DFT results

compound, symmetry, system, functional, remark, result
clean Ti(0001) surface, -, "Co atom (in C6H5CoO; bonded to 6 C, and to 3 Ti of the surface) of the adsorbed product of the step CoCp(CO)2 → Co(C5H5)(CO)* + CO*, 0.84 nm⁻² coverage", r²SCAN on r²SCAN+rVV10 geometries, the product may have lower forms, "atoms-in-molecules (AIM) charge on Co in the ground state -0.18 e; QTAIM charge of Co in the presence of the core hole, including the hole's charge -0.13 e; Bader electron gain ΔN of the adsorbate in response to core ionization (overestimates the transferred charge) 0.87"
an extra Co atom in amorphous LaAlO3, -, "charge +2, mean over cells' lowest sites", r²SCAN, a learned potential made the glass, net atomic charge of Co from Bader analysis 1.29 e; total magnetisation 3 μB
Al1 Sc1, Pm-3m, "vacancy-assisted Co migration, Al-site substitutional–vacancy pair, vacancy also on the Al site", r²SCAN, -, Bader charge of Co in the lowest-energy configuration -1.69 e; magnetic moment of the cobalt atom in the minimum-energy configuration 1.56 μB; ΔV_rel (ground state) -9.7 Å³; nearest cobalt-scandium separation in the lowest-energy state 2.78 angstrom; nearest cobalt-aluminum separation in the lowest-energy state 3.21 angstrom
clean Co(0001) surface, -, "surface Co atom (bonded to H and 9 Co, and to Al of the adsorbate; level with the adsorbate-free surface's top heavy atom) beside the adsorbed product of the step AlHMe2 → AlMe2* + H*, 1.19 nm⁻² coverage", r²SCAN on r²SCAN+rVV10 geometries, the product may have lower forms, "atoms-in-molecules (AIM) charge on Co in the ground state -0.26 e; QTAIM charge of Co in the presence of the core hole, including the hole's charge -0.27 e; ground-state spin moment on the cobalt atom 1.60 μB; Co local spin moment in the core-ionized state 0.32 μB"
an extra Co atom in amorphous ZrO2, -, "charge +1, mean over cells' lowest sites", r²SCAN, a learned potential made the glass, net atomic charge of Co from Bader analysis 0.88 e; total magnetisation 2 μB
an extra Co atom in phosphosilicate glass with one P to eight Si, -, "charge +3, mean over cells' lowest sites", r²SCAN, the glass is a bond-switching model; charge or spin leaves the guest in some cells; an electronic state is unsure, net atomic charge of Co from Bader analysis 1.64 e; total magnetisation 3.5 μB
an extra Co atom in amorphous silicon oxycarbide with 9% C and no H, -, "charge 0, mean over cells", r²SCAN, the glass is a bond-switching model; an electronic state is unsure, "Bader charge of Co at the transition state of migration 0.10 e; net spin moment at the transition state of migration 1.7 μB; d_min(Co–X), X = any atom, migration saddle point 2.03 angstrom; network deformation energy of the glass in the activated state of the diffusion hop 2.33 eV"
nickel disilicide (NiSi2), Fm-3m, "vacancy-assisted Co migration, from substitutional Co on the Si sublattice plus an Si vacancy, the most stable pair having Co on an Ni site", r²SCAN, -, q_Bader(Co) at the transition state 0.23 e; transition-state cobalt magnetic moment 1.70 μB; saddle-point relaxation volume -10.2 Å³; shortest Co-Ni interatomic distance at the saddle point 2.41 angstrom; shortest Co-Si interatomic distance at the saddle point 2.45 angstrom